Computed values

When wurtzite-structure ZnO containing 8.33 at.% sodium and 8.33 at.% aluminum relative to total cations (zero stress, one Zn₄₀Na₄Al₄O₄₈ special quasirandom structure (SQS)) is calculated with r²SCAN (remark: not checked against measurements), the electromechanical coupling kt² is 8.8 %.